DFT results

Calculations on the gas-phase formation of Nb(SiH$_{3}$)(CH$_{3}$)$_{3}$Cl and HCl from Nb(CH$_{3}$)$_{3}$Cl$_{2}$ and SiH$_{4}$ by silylation with transition-state theory with Eckart tunneling on r2SCAN-D4//ωB97X-D3(BJ) (remark: not checked against measurements) yield a log10 k at 100 °C (high-pressure limit, k in cm³ molecule⁻¹ s⁻¹) of -37.0, a log10 k at 200 °C (high-pressure limit, k in cm³ molecule⁻¹ s⁻¹) of -31.8, a log10 k at 300 °C (high-pressure limit, k in cm³ molecule⁻¹ s⁻¹) of -28.4 and a log10 k at 400 °C (high-pressure limit, k in cm³ molecule⁻¹ s⁻¹) of -25.9.
With transition-state theory with Eckart tunneling on r2SCAN-D4//ωB97X-D3(BJ), we obtain for AlH(CH$_{3}$)$_{2}$ + SiH$_{2}$I$_{2}$ → Al(CH$_{3}$)$_{2}$I + SiH$_{3}$I (gas-phase ligand exchange) (remark: not checked against measurements; overstated, as the saddle lies below the reactants) a log10 k at 100 °C (high-pressure limit, k in cm³ molecule⁻¹ s⁻¹) of -13.5, a log10 k at 200 °C (high-pressure limit, k in cm³ molecule⁻¹ s⁻¹) of -13.8, a log10 k at 300 °C (high-pressure limit, k in cm³ molecule⁻¹ s⁻¹) of -13.9 and a log10 k at 400 °C (high-pressure limit, k in cm³ molecule⁻¹ s⁻¹) of -14.0.
With transition-state theory with Eckart tunneling on CCSD(T)//ωB97X-D3(BJ), we obtain for the gas-phase reaction ScBr$_{3}$ + HCOOH → Sc(HCOO)Br$_{2}$ + HBr (remark: the same calculation in ωB97M-V missed its lab check on rates; in ωB97M-V at 300 °C it's limited by collisions, so only an upper bound; overstated, as the saddle lies below the reactants; its basis overbinds saddles with such heavy atoms, so the barrier is probably too low) a log10 k at 100 °C (high-pressure limit, k in cm³ molecule⁻¹ s⁻¹) of -9.5, a log10 k at 200 °C (high-pressure limit, k in cm³ molecule⁻¹ s⁻¹) of -9.4, a log10 k at 300 °C (high-pressure limit, k in cm³ molecule⁻¹ s⁻¹) of -9.4 and a log10 k at 400 °C (high-pressure limit, k in cm³ molecule⁻¹ s⁻¹) of -9.5.
With transition-state theory with Eckart tunneling on PW6B95-D3(BJ)//ωB97X-D3(BJ), we obtain for the gas-phase abstraction Ir(EtCp)(cod) + OH → Ir(cyclo[CH2CH2CHCHCH2CHCHCH])(EtCp) + H2O (cod: 1,5-cyclooctadiene) (remark: not checked against measurements; overstated, as the saddle lies below the reactants) a log10 k at 100 °C (high-pressure limit, k in cm³ molecule⁻¹ s⁻¹) of -10.2, a log10 k at 200 °C (high-pressure limit, k in cm³ molecule⁻¹ s⁻¹) of -10.8, a log10 k at 300 °C (high-pressure limit, k in cm³ molecule⁻¹ s⁻¹) of -11.2 and a log10 k at 400 °C (high-pressure limit, k in cm³ molecule⁻¹ s⁻¹) of -11.4.
With transition-state theory with Eckart tunneling on PBE0-D3(BJ)//ωB97X-D3(BJ), we obtain for the oxidative addition reaction Co(CH$_{2}$CHCH$_{2}$)(CO)$_{2}$ + HCl → CoH(CH$_{2}$CHCH$_{2}$)Cl(CO)$_{2}$ in the gas phase (remark: the same calculation in ωB97M-V missed its lab check on rates; may be far slower at low pressure) a log10 k at 100 °C (high-pressure limit, k in cm³ molecule⁻¹ s⁻¹) of -18.6, a log10 k at 200 °C (high-pressure limit, k in cm³ molecule⁻¹ s⁻¹) of -17.4, a log10 k at 300 °C (high-pressure limit, k in cm³ molecule⁻¹ s⁻¹) of -16.7 and a log10 k at 400 °C (high-pressure limit, k in cm³ molecule⁻¹ s⁻¹) of -16.1.
Calculations on the vapor-phase ligand metathesis of Pt(CH₂CHCH₂)₂ with AlCl₃ giving Pt(CH₂CHCH₂)Cl and Al(CH₂CHCH₂)Cl₂ with transition-state theory with Eckart tunneling on PBE0-D3(BJ)//ωB97X-D3(BJ) (remark: not checked against measurements; in ωB97M-V at 300 °C it's limited by the products' separation, so only an upper bound; overstated, as the saddle lies below the reactants) yield a log10 k at 100 °C (high-pressure limit, k in cm³ molecule⁻¹ s⁻¹) of -23.1, a log10 k at 200 °C (high-pressure limit, k in cm³ molecule⁻¹ s⁻¹) of -19.8, a log10 k at 300 °C (high-pressure limit, k in cm³ molecule⁻¹ s⁻¹) of -17.7 and a log10 k at 400 °C (high-pressure limit, k in cm³ molecule⁻¹ s⁻¹) of -16.2.
With transition-state theory with Eckart tunneling on PW6B95-D3(BJ)//ωB97X-D3(BJ), we obtain for the gas-phase formation of Rh(SiH$_{3}$)(CO)$_{4}$ and H$_{2}$ from RhH(CO)$_{4}$ and SiH$_{4}$ by silylation (remark: not checked against measurements) a log10 k at 100 °C (high-pressure limit, k in cm³ molecule⁻¹ s⁻¹) of -42.1, a log10 k at 200 °C (high-pressure limit, k in cm³ molecule⁻¹ s⁻¹) of -36.1, a log10 k at 300 °C (high-pressure limit, k in cm³ molecule⁻¹ s⁻¹) of -32.0 and a log10 k at 400 °C (high-pressure limit, k in cm³ molecule⁻¹ s⁻¹) of -29.2.
Calculations on the gas-phase ligand exchange BBr3 + SiH3N(CH3)2 → BBr2N(CH3)2 + SiH3Br with transition-state theory with Eckart tunneling on PBE0-D3(BJ)//ωB97X-D3(BJ) (remark: not checked against measurements; overstated, as the saddle lies below the reactants) yield a log10 k at 100 °C (high-pressure limit, k in cm³ molecule⁻¹ s⁻¹) of -11.0, a log10 k at 200 °C (high-pressure limit, k in cm³ molecule⁻¹ s⁻¹) of -12.0, a log10 k at 300 °C (high-pressure limit, k in cm³ molecule⁻¹ s⁻¹) of -12.7 and a log10 k at 400 °C (high-pressure limit, k in cm³ molecule⁻¹ s⁻¹) of -13.1.
Calculations on the gas-phase abstraction Ru(C2H5)Cp(CO)2 + NH2 → Ru(CH3CH)Cp(CO)2 + NH3 with transition-state theory with Eckart tunneling on PW6B95-D3(BJ)//ωB97X-D3(BJ) (remark: not checked against measurements) yield a log10 k at 100 °C (high-pressure limit, k in cm³ molecule⁻¹ s⁻¹) of -13.7, a log10 k at 200 °C (high-pressure limit, k in cm³ molecule⁻¹ s⁻¹) of -13.6, a log10 k at 300 °C (high-pressure limit, k in cm³ molecule⁻¹ s⁻¹) of -13.5 and a log10 k at 400 °C (high-pressure limit, k in cm³ molecule⁻¹ s⁻¹) of -13.4.
Calculations on the gas-phase ligand exchange Pt(CH3)3Cp + SiH2Cl2 → Pt(CH3)2CpCl + SiH2ClCH3 with transition-state theory with Eckart tunneling on r2SCAN-D4//ωB97X-D3(BJ) (remark: not checked against measurements; part of the path wasn't followed, so the barrier may be higher) yield a log10 k at 100 °C (high-pressure limit, k in cm³ molecule⁻¹ s⁻¹) of -39.7, a log10 k at 200 °C (high-pressure limit, k in cm³ molecule⁻¹ s⁻¹) of -34.7, a log10 k at 300 °C (high-pressure limit, k in cm³ molecule⁻¹ s⁻¹) of -31.4 and a log10 k at 400 °C (high-pressure limit, k in cm³ molecule⁻¹ s⁻¹) of -29.0.
Calculations on the gas-phase addition of H$_{2}$ to MoO$_{2}$F$_{2}$ to form MoH(O)(OH)F$_{2}$ with transition-state theory with Eckart tunneling on ωB97M-V//ωB97X-D3(BJ) (remark: not checked against measurements; may be far slower at low pressure) yield a log10 k at 100 °C (high-pressure limit, k in cm³ molecule⁻¹ s⁻¹) of -33.4, a log10 k at 200 °C (high-pressure limit, k in cm³ molecule⁻¹ s⁻¹) of -29.1, a log10 k at 300 °C (high-pressure limit, k in cm³ molecule⁻¹ s⁻¹) of -26.1 and a log10 k at 400 °C (high-pressure limit, k in cm³ molecule⁻¹ s⁻¹) of -24.0.
With transition-state theory with Eckart tunneling on PBE0-D3(BJ)//ωB97X-D3(BJ), we obtain for the gas-phase oxidative addition Ir(CH2CHCH2)(CO)3 + H2O → IrH(CH2CHCH2)(OH)(CO)3 (remark: the same calculation in ωB97M-V missed its lab check on rates; may be far slower at low pressure) a log10 k at 100 °C (high-pressure limit, k in cm³ molecule⁻¹ s⁻¹) of -39.3, a log10 k at 200 °C (high-pressure limit, k in cm³ molecule⁻¹ s⁻¹) of -33.9, a log10 k at 300 °C (high-pressure limit, k in cm³ molecule⁻¹ s⁻¹) of -30.2 and a log10 k at 400 °C (high-pressure limit, k in cm³ molecule⁻¹ s⁻¹) of -27.7.
With transition-state theory with Eckart tunneling on PBE0-D3(BJ)//ωB97X-D3(BJ), we obtain for the oxidative addition reaction Rh(CH$_{2}$CHCH$_{2}$)(CO)$_{2}$ + SiH$_{2}$Cl$_{2}$ → Rh(CH$_{2}$CHCH$_{2}$)(SiH$_{2}$Cl)Cl(CO)$_{2}$ in the gas phase (remark: the same calculation in ωB97M-V missed its lab check on rates; may be far slower at low pressure) a log10 k at 100 °C (high-pressure limit, k in cm³ molecule⁻¹ s⁻¹) of -25.0, a log10 k at 200 °C (high-pressure limit, k in cm³ molecule⁻¹ s⁻¹) of -23.0, a log10 k at 300 °C (high-pressure limit, k in cm³ molecule⁻¹ s⁻¹) of -21.6 and a log10 k at 400 °C (high-pressure limit, k in cm³ molecule⁻¹ s⁻¹) of -20.7.
With transition-state theory with Eckart tunneling on PW6B95-D3(BJ)//ωB97X-D3(BJ), we obtain for the gas-phase abstraction Ru(PhEt)(chd) + CH3 → Ru(cyclo[C(CHCH3)CHCHCHCHCH])(chd) + CH4 (PhEt: ethylbenzene, chd: 1,3-cyclohexadiene) (remark: not checked against measurements) a log10 k at 100 °C (high-pressure limit, k in cm³ molecule⁻¹ s⁻¹) of -16.8, a log10 k at 200 °C (high-pressure limit, k in cm³ molecule⁻¹ s⁻¹) of -16.2, a log10 k at 300 °C (high-pressure limit, k in cm³ molecule⁻¹ s⁻¹) of -15.7 and a log10 k at 400 °C (high-pressure limit, k in cm³ molecule⁻¹ s⁻¹) of -15.3.
With transition-state theory with Eckart tunneling on ωB97M-V//ωB97X-D3(BJ), we obtain for the gas-phase reaction MoO2Br2 + SiH(OSiH3)3 → MoH(O)(OSi(OSiH3)3)Br2 (second reactant: a molecular model of a hydride; surface modeled: silica) (remark: not checked against measurements) a log10 k at 100 °C (high-pressure limit, k in cm³ molecule⁻¹ s⁻¹) of -26.2, a log10 k at 200 °C (high-pressure limit, k in cm³ molecule⁻¹ s⁻¹) of -24.1, a log10 k at 300 °C (high-pressure limit, k in cm³ molecule⁻¹ s⁻¹) of -22.8 and a log10 k at 400 °C (high-pressure limit, k in cm³ molecule⁻¹ s⁻¹) of -21.8.
Calculations on the gas-phase reaction HfCp2Cl2 + Si(OH)(NH2)3 → Hf(OSi(NH2)3)CpCl2 + CpH (second reactant: a molecular model of a silanol on nitride; surface modeled: silicon nitride) with transition-state theory with Eckart tunneling on PW6B95-D3(BJ)//ωB97X-D3(BJ) (remark: not checked against measurements; another of the model's groups binds in the highest saddle, which may lie too low) yield a log10 k at 100 °C (high-pressure limit, k in cm³ molecule⁻¹ s⁻¹) of -21.3, a log10 k at 200 °C (high-pressure limit, k in cm³ molecule⁻¹ s⁻¹) of -20.5, a log10 k at 300 °C (high-pressure limit, k in cm³ molecule⁻¹ s⁻¹) of -20.0 and a log10 k at 400 °C (high-pressure limit, k in cm³ molecule⁻¹ s⁻¹) of -19.5.
With transition-state theory with Eckart tunneling on r2SCAN-D4//ωB97X-D3(BJ), we obtain for the gas-phase abstraction Rh(EtCp)(chd) + H → Rh(cyclo[C(CH2CH2)CHCHCHCH])(chd) + H2 (chd: 1,3-cyclohexadiene) (remark: not checked against measurements; the pair may be trapped as a complex) a log10 k at 100 °C (high-pressure limit, k in cm³ molecule⁻¹ s⁻¹) of -12.2, a log10 k at 200 °C (high-pressure limit, k in cm³ molecule⁻¹ s⁻¹) of -11.9, a log10 k at 300 °C (high-pressure limit, k in cm³ molecule⁻¹ s⁻¹) of -11.7 and a log10 k at 400 °C (high-pressure limit, k in cm³ molecule⁻¹ s⁻¹) of -11.5.
With transition-state theory with Eckart tunneling on ωB97M-V//ωB97X-D3(BJ), we obtain for the gas-phase reaction of RhCl(PF₃)₂ with CH₄ giving the oxidative-addition product RhH(CH₃)Cl(PF₃)₂ (remark: this method missed its lab check on rates; part of the path wasn't followed, so the barrier may be higher; may be far slower at low pressure) a log10 k at 100 °C (high-pressure limit, k in cm³ molecule⁻¹ s⁻¹) of -20.9, a log10 k at 200 °C (high-pressure limit, k in cm³ molecule⁻¹ s⁻¹) of -19.2, a log10 k at 300 °C (high-pressure limit, k in cm³ molecule⁻¹ s⁻¹) of -18.1 and a log10 k at 400 °C (high-pressure limit, k in cm³ molecule⁻¹ s⁻¹) of -17.2.
With transition-state theory with Eckart tunneling on PBE0-D3(BJ)//ωB97X-D3(BJ), we obtain for the gas-phase reaction SiH(CH$_{3}$)$_{3}$ + HCOOH → SiH(CH$_{3}$)$_{2}$(OCHO) + CH$_{4}$ (remark: the same calculation in ωB97M-V missed its lab check on rates) a log10 k at 100 °C (high-pressure limit, k in cm³ molecule⁻¹ s⁻¹) of -35.6, a log10 k at 200 °C (high-pressure limit, k in cm³ molecule⁻¹ s⁻¹) of -31.3, a log10 k at 300 °C (high-pressure limit, k in cm³ molecule⁻¹ s⁻¹) of -28.4 and a log10 k at 400 °C (high-pressure limit, k in cm³ molecule⁻¹ s⁻¹) of -26.3.
Calculations on the gas-phase ligand exchange HfCl4 + SiH3N(CH3)2 → Hf(N(CH3)2)Cl3 + SiH3Cl with transition-state theory with Eckart tunneling on r2SCAN-D4//ωB97X-D3(BJ) (remark: not checked against measurements) yield a log10 k at 100 °C (high-pressure limit, k in cm³ molecule⁻¹ s⁻¹) of -19.6, a log10 k at 200 °C (high-pressure limit, k in cm³ molecule⁻¹ s⁻¹) of -18.7, a log10 k at 300 °C (high-pressure limit, k in cm³ molecule⁻¹ s⁻¹) of -18.1 and a log10 k at 400 °C (high-pressure limit, k in cm³ molecule⁻¹ s⁻¹) of -17.6.
With transition-state theory with Eckart tunneling on r2SCAN-D4//ωB97X-D3(BJ), we obtain for the gas-phase protolysis Mo(CH2CHCH2)Cp(CO)2 + HCl → Mo(CH2CHCH2)Cl(CO)2 + CpH (remark: the same calculation in ωB97M-V missed its lab check on rates) a log10 k at 100 °C (high-pressure limit, k in cm³ molecule⁻¹ s⁻¹) of -28.7, a log10 k at 200 °C (high-pressure limit, k in cm³ molecule⁻¹ s⁻¹) of -25.5, a log10 k at 300 °C (high-pressure limit, k in cm³ molecule⁻¹ s⁻¹) of -23.3 and a log10 k at 400 °C (high-pressure limit, k in cm³ molecule⁻¹ s⁻¹) of -21.8.
Calculations on the gas-phase reaction Al(CH3CH(CH3)O)(CH3)2 + cyclo[CH2SiH2CH2SiH2] → Al(CH2SiH2CH2SiH2OCH(CH3)2)(CH3)2 (second reactant: a molecular model of a carbosilane ring of two Si; surface modeled: a low-k organosilicate) with transition-state theory with Eckart tunneling on PW6B95-D3(BJ)//ωB97X-D3(BJ) (remark: not checked against measurements; another of the model's groups binds in the highest saddle, which may lie too low; overstated, as the saddle lies below the reactants) yield a log10 k at 100 °C (high-pressure limit, k in cm³ molecule⁻¹ s⁻¹) of -15.7, a log10 k at 200 °C (high-pressure limit, k in cm³ molecule⁻¹ s⁻¹) of -15.8, a log10 k at 300 °C (high-pressure limit, k in cm³ molecule⁻¹ s⁻¹) of -15.9 and a log10 k at 400 °C (high-pressure limit, k in cm³ molecule⁻¹ s⁻¹) of -15.9.
Calculations on the gas-phase reaction Ir(acac) + H$_{2}$O → IrH(acac)(OH) (acac: acetylacetonate) with transition-state theory with Eckart tunneling on PBE0-D3(BJ)//ωB97X-D3(BJ) (remark: the same calculation in ωB97M-V missed its lab check on rates; in ωB97M-V at 300 °C it's limited by collisions, so only an upper bound; overstated, as the saddle lies below the reactants; may be far slower at low pressure) yield a log10 k at 100 °C (high-pressure limit, k in cm³ molecule⁻¹ s⁻¹) of -9.3, a log10 k at 200 °C (high-pressure limit, k in cm³ molecule⁻¹ s⁻¹) of -9.2, a log10 k at 300 °C (high-pressure limit, k in cm³ molecule⁻¹ s⁻¹) of -9.2 and a log10 k at 400 °C (high-pressure limit, k in cm³ molecule⁻¹ s⁻¹) of -9.2.
Calculations on the gas-phase ligand-exchange reaction WCl$_{6}$ + SiH$_{3}$N(CH$_{3}$)$_{2}$ → W(N(CH$_{3}$)$_{2}$)Cl$_{5}$ + SiH$_{3}$Cl with transition-state theory with Eckart tunneling on PBE0-D3(BJ)//ωB97X-D3(BJ) (remark: not checked against measurements; part of the path wasn't followed, so the barrier may be higher) yield a log10 k at 100 °C (high-pressure limit, k in cm³ molecule⁻¹ s⁻¹) of -30.2, a log10 k at 200 °C (high-pressure limit, k in cm³ molecule⁻¹ s⁻¹) of -27.2, a log10 k at 300 °C (high-pressure limit, k in cm³ molecule⁻¹ s⁻¹) of -25.3 and a log10 k at 400 °C (high-pressure limit, k in cm³ molecule⁻¹ s⁻¹) of -23.8.